We ran r2SCAN ΔSCF on r2SCAN+rVV10 geometries on a surface O atom (bonded to 2 Hf, and to Hf of the adsorbate; 0.6 Å below the adsorbate-free surface's top heavy atom) beside the adsorbed product of the step (O)2HfCl2* + H2O → (O)2HfCl(OH)* + HCl (earlier: HfCl4 binds at O-H and loses Cl as HCl, then the grafted group loses Cl as HCl to another O-H) on OH-terminated m-HfO2(-111) (terminal OH: 2.3 nm⁻², bridging OH: 2.3 nm⁻²) (coverage 0.76 per nm²) (remark: its lab check passed, but had no case like this; the product may have lower forms) and found that its O 1s XPS binding energy referred to the vacuum level of the surface before adsorption and calibrated to a single measured peak is 535.67 eV, its EB(O 1s) − EB(substrate O 1s) is 0.47 eV, its initial-state component of the O 1s binding energy shift with respect to the substrate line is 0.22 eV and its final-state contribution to the O 1s core-level shift relative to the substrate peak is 0.25 eV.
We ran r2SCAN+rVV10 on AlMe2Cl adsorbed on α-cristobalite SiO2(101) with 4.9 OCH3 per nm² (coverage 0.61 per nm², reacted: split into AlCH3Cl (on O) and C2H6 (with CH3 from the surface, unbound), 1 Al-C bond opened) (remark: not checked against measurements; counts from the monomer, though the vapour can be largely dimers; other products may be lower) and found that its reactive adsorption energy from the gas (negative if exothermic) is -3.35 eV.
When a vacancy on N's site in beta-Si3N4 (P63/m) (2c (on the threefold axis) N site, charge +1, no free-carrier scattering, averaged over directions) is calculated with HSE06 (partly with r2SCAN force constants) + T-matrix and Boltzmann transport (remark: the same calculation in r2SCAN missed its lab check on dopants that give free carriers; the defect's scattering is probably a little low; this method makes the pure crystal's conductivity far too high; a defect's relative effect may be much too large; a lower structure may have been missed; this charge state may not be the stable one), the defect concentration giving ΔκL/κL,0 = −10% at 300 K is 6.5e+18 cm⁻³ and the defect concentration giving ΔκL/κL,0 = −50% at 300 K is 1.1e+20 cm⁻³.
We ran r²SCAN on H interstitial in amorphous In-Ga-Zn-O (In:Ga:Zn = 1:1:2) (162-atom sample no. 4, Fermi level at the conduction band minimum, against ½H2) (remark: a learned potential made the glass; not checked against measurements) and found that its ΔEf of the most stable configuration among the sites, q = +1 is -1.43 eV and its defect formation energy at the lowest-energy site (q = -1, only the hydride counted for q = -1) is 0.71 eV.
We ran B2GP-PLYP-D3(BJ)//ωB97X-D3(BJ) on the removal of one bromine atom from an isolated SOBr2 molecule to leave SOBr (remark: not checked against measurements) and found that its bond strength (BDE, 0 K) is 1.58 eV.
We ran harmonic transition-state theory on RPBE//rev-vdW-DF2 on the reaction tmeda* → CH3N(CH3)CH2CHN(CH3)CH3* + H* on Al/Ni-terminated NiAl(110) (tmeda: tetramethylethylenediamine) and found that its lg(k_rev/s⁻¹) at 300 °C, site-normalised, unit coverages is 6.0 and its log10 of the reactive sticking coefficient at 300 °C is -18.3.
When an interstitial Cu atom (Cu_i) in hexagonal GaN (in its lowest form at each charge) is calculated with DD-r2SCAN (remark: not checked against measurements), the V_rel (q = +1, EF = VBM) is 10.6 Å3, the Ω_rel for q = +1 with EF at the conduction-band minimum is 16.6 Å3, the dE_f/dε_∥ ((001) biaxial strain, tension positive, charge state +1, EF = E_VBM) is -248 meV/% and the strain coefficient of the formation energy for uniaxial stress along [100], tension positive, charge state q = +1, EF = VBM is -83 meV/%.
When the etch step (*Ge)2(*GeH)GeH + CF2(g) → (*Ge)2GeH-CF2-*GeH (CF2 inserting into the Ge-Ge dimer bond) on H-terminated Ge(100)-(2×1) (one H per dimer atom) (1.28 nm² cell) is calculated with HSE06-D3(BJ)//r2SCAN+rVV10 (remark: not checked against measurements), the reactant adsorption energy (negative if bound) is -0.16 eV and the ΔE (separated reactants → product) is -2.06 eV.
When acetic acid adsorbed on Si0.5Ge0.5(100)-(2×1), with one H on each dimer atom (coverage 0.82 per nm², intact) is calculated with RPA+rSE@PBEsol//r2SCAN+rVV10 (remark: not checked against measurements; one random arrangement of the alloy; at best metastable, as a reacted form is lower in r2SCAN+rVV10), the adsorbate binding energy Eb (more negative = stronger binding) is -0.39 eV.
We ran r2SCAN+rVV10 on rearranged, initially bare β-Ga2O3(010) with 7.3 O/nm² each replaced by 2 F (1.37 nm² cell) (remark: a rebuilt layer, which a real surface needn't reach) and found that its mean QTAIM (Bader) atomic charge in the starting surface, surface Ga subsequently bonded to 1 added F is 2.00 e, its mean Bader charge of surface Ga bonded to 1 added F, after modification is 2.04 e, its pre-modification average Ga–O back-bond distance (bonds that remain unbroken) at surface Ga sites that bind 1 added F is 2.001 Å and its mean Ga–O back-bond length after modification, intact back bonds of surface Ga bonded to 1 added F is 1.957 Å.
When an O atom (neighbours In at 2.07 Å (which has 5 O), In at 2.13 Å (5 O), In at 2.15 Å (5 O), Zn at 2.20 Å (4 O)) in amorphous In-Ga-Zn oxide (In:Ga:Zn = 2:1:2) (defect-free, quenched sample 3, 1 eV broadening, energy scale calibrated to ZnO's measured peak) is calculated with r2SCAN with half a core hole (remark: not checked against measurements; a learned potential made the glass), the O K-edge XANES peak height (absolute cross section, peak 1 of 3) is 1.32 Mb, the σ_peak (O K-edge, 2nd of 3 peaks) is 0.80 Mb and the maximum cross-section of the 3rd of 3 peaks in the O K-edge absorption spectrum is 0.83 Mb.
When SiH3-NHSiH3 in water (before any attack on the bond shown by the dash) is calculated with ωB97M-V/SMD//B3LYP-D4, the WBI(Si–N_leaving) is 0.82, the IAO net charge q(Si) of the central atom is 0.95 e, the IAO charge q(N) of the leaving atom is -1.19 e, the energy of the highest occupied molecular orbital is -9.619 eV and the energy of the lowest unoccupied molecular orbital (which may be diffuse) is 1.093 eV.
We ran r²SCAN on Co-doped antipolar orthorhombic Pbca Hf0.5Zr0.5O2 with 3.12% Co on the cation sites and 1.56% charge-compensating O vacancies on the O sites (stress-free, one quasi-random Zr16Hf15CoO63 cell) (remark: not checked against measurements) and found that its total energy relative to the ferroelectric orthorhombic phase (Pca21) is -10.1 meV per formula unit.
When the exchange reaction SiH2Cl2(g) + AlCl3(g) → SiHCl3(g) + AlHCl2(g) is calculated with ωB97X-D3(BJ), the length of the reacting Si–H bond in the first reactant is 1.47 Å, the Mayer bond order in reactant 1 of the Si–H bond involved in the reaction is 0.94, the Hirshfeld charge of Si in the first reactant is 0.35 e, the length of the reacting Al–Cl bond in the second reactant is 2.07 Å, the Mayer bond order of the reacting Al-Cl bond in the second reactant is 1.27 and the q(Al) (Hirshfeld, second reactant) is 0.54 e.
We ran GGA-PBEsol on a 6-atom Au cluster on bare Si(100), with buckled dimers (p(2×2)) (unreacted with the surface) (remark: the same calculation in r2SCAN+rVV10 missed its lab check; a larger cell may hold a lower, longer shape; rests on an intact structure that is metastable against reacting with the surface) and found that its energy of the heaped or upright form less the flat-lying form is 1.06 eV.
When gaseous CF3COMe⁻ (doublet, anion of: 1,1,1-trifluoroacetone) is calculated with ωB97X-D3(BJ), the ZPE correction is 1.589 eV.
We ran rev-vdW-DF2 on *CHCN → *CH + *CN on the Si-terminated (111) facet of CoSi2 and found that its TS bond distance of the cleaving C–C bond is 2.24 Å, its imaginary frequency of the transition state (magnitude, rigid slab) is 323 cm-1, its q_ads(TS), net Bader charge is -2.31 e and its zero-point vibrational energy correction to the forward reaction barrier is -0.08 eV.
We ran harmonic transition-state theory on r2SCAN+rVV10//rev-vdW-DF2 on HCHO* → HCO* + H* on N/Ti-terminated TiN(100) (remark: the same calculation in rev-vdW-DF2 missed its lab check on barriers) and found that its log₁₀ of the forward rate constant kf (s⁻¹) at 200 °C is -0.2, its log₁₀ of the forward rate constant kf (s⁻¹) at 300 °C is 2.1, its log₁₀ of the forward rate constant kf (s⁻¹) at 400 °C is 3.8, its lg(k_rev/s⁻¹) at 300 °C, site-normalised, unit coverages is 11.0 and its log10 of the reactive sticking coefficient at 300 °C is -1.0.
We ran PBE0-D3(BJ) on the gas-phase reaction Ni(EtCp)2 + NH3 → Ni(EtCp)(NH2) + EtCpH (remark: not checked against measurements) and found that its enthalpy change of the reaction at 298 K is 119.4 kJ/mol and its ΔrS(298 K, 1 bar) is 52 J/(mol K).
We ran r2SCAN ΔSCF on an interstitial N atom (N_i) in HfZrO4 (Pc, #7) (polar orthorhombic phase, Hf and Zr in alternate (001) planes, charge +3, atom: Hf with 7 O at 1.98 to 2.29 Å and 1 N at 2.38 Å, 2.4 Å from the defect) (remark: such values missed their lab check, which had only other elements; the frozen core may make Hf's shifts 10 to 20% too large) and found that its Hf 4f BE shift vs. pristine crystal is 0.69 eV, its initial-state contribution to the Hf 4f core-level shift relative to the perfect crystal is 0.65 eV and its final-state contribution to the Hf 4f core-level shift relative to the perfect crystal is 0.04 eV.
We ran r2SCAN+rVV10 on monoclinic Hf0.5Zr0.5O2 (P21/c) containing P substituents at 12.5% of cation sites, with charge neutrality kept by cation vacancies at 3.12% of cation sites (stress-free, one quasi-random Zr14Hf13P4O64 cell) (remark: not checked against measurements) and found that its short lattice constant of the pseudocubic cell is 5.081 Å, its intermediate axis length of the pseudocubic unit cell is 5.111 Å and its maximum pseudocubic lattice parameter is 5.326 Å.
We ran GGA-PBEsol on a Bi adatom on W(110) (unreacted with the surface) (remark: the same calculation in r2SCAN+rVV10 missed its lab check) and found that its energy required to remove the adatom from the surface to vacuum as a free atom is 4.64 eV.
We ran transition-state theory on r2SCAN+rVV10 on the reaction Al-O + H2O → Al-OH + H-O of one molecule with one Al-O bond in Al2SiO5 with an amorphous structure (at one 1.81 Å bond picked as typical, with the attacked Al bonded to 4 O, and the leaving O to 3 Al at angles of 110° and 115° to the bond) (remark: not checked against measurements; a learned potential made the glass; other bonds change too; may be several orders of magnitude too high; the search is unsure in glasses with a metal; includes the molecule's move from another atom, where it may react more easily; the attacked bond doesn't fully break; no tunnelling or back reaction) and found that its log10 of the rate constant in s⁻¹ from the pre-reaction complex at 25 °C is -22.0.
When NO⁺ formation by elimination of neutral Co(CO)3 from gas-phase Co(CO)3(NO)⁺ is calculated with ωB97M-V//ωB97X-D3(BJ) (remark: not checked against measurements; spin-contaminated), the E_diss at 0 K is 3.36 eV.
When monoclinic HfO2 (P21/c) containing W substituents at 12.5% of cation sites, with charge neutrality kept by cation vacancies at 6.25% of cation sites (stress-free, one quasi-random Hf26W4O64 cell) is calculated with HSE06 on r2SCAN+rVV10 geometries (remark: not checked against measurements), the calculated band gap (counting any defect levels) is 4.11 eV.
We ran RPBE on the Σ59 (553)[1-10] symmetric tilt grain boundary in fcc Rh (remark: the same calculation in r2SCAN missed its lab check) and found that its γGB is 1.167 J/m2.
When pseudomorphic Co on bare MgO(100) (2 monolayers) is calculated with r2SCAN+rVV10, the work function Φ is 3.76 eV, the shortest adlayer–O(substrate) interatomic distance, first adlayer is 2.09 Å, the average Bader charge of the first-layer atoms is 0.00 e, the top-layer spin magnetic moment per atom (Hirshfeld, absolute value) is 2.05 Bohr magnetons and the d-band center of the top layer relative to the Fermi level is -1.96 eV.
When the reaction Hf(NMe2)4 → C8H23HfN4* + H* (by C-H scission; Hf(NMe2)4 = tetrakis(dimethylamido)hafnium) at a full inhibitor layer of butylamine (bound by BuNH2 → C4H10N* + ½ H2; 6.1 per nm²), less one molecule per cell, on bare Cu(111) (1.48 nm² cell) is calculated with r2SCAN+rVV10 (remark: not checked against measurements; a product has no bond to the surface, and might desorb), the ΔE, separated reactants → adsorbed products is 0.65 eV.
We ran HSE06 on r2SCAN geometries on an In atom (bonded to 5 O and 1 H; to 6 O without the defect; 2.07 Å from the defect) at an O vacancy holding two H (charge +2; as one H on metal and a hydroxyl; the missing O was bonded to 2 In, 1 Ga and 1 Zn; nearest metals Ga at 2.0 Å, In at 2.2 Å, Zn at 2.5 Å, In at 2.5 Å and Zn at 3.2 Å) in glassy InGaZnO4 (remark: such values missed their lab check, which had only other elements; a learned potential made the glass) and found that its ¹¹⁵In NMR quadrupolar coupling parameter C_Q is 161 MHz.
When the gas-phase reaction NbH(OEt)4 → Nb(OEt)3 + EtOH is calculated with r2SCAN-D4//PBE0-D3(BJ) (remark: not checked against measurements; the saddle lies below the separated products), the ΔH‡_298K for a single step is 203.8 kJ/mol.
We ran HSE on an As atom (bonded to 1 Al at 2.45 Å, 2 Ga at 2.57 Å and 1 In at 2.67 Å; 0.7 Å into the In0.5Ga0.5As from the interface) in a stack of In0.5Ga0.5As(110)–Al2O3 interface structure (remark: one small model of the interface; the alloy is an ordered stand-in) and found that its arsenic partial atomic charge (IAO scheme, ground state) is -0.24 e.
When O diffusing interstitially in RuAl (Pm-3m, #221) is calculated with PBEsol on rescaled r2SCAN geometries (remark: not checked against measurements), the migration barrier for 3D diffusion without ZPE correction is 1.50 eV and the 3D diffusion barrier with r2SCAN zero-point correction is 1.48 eV.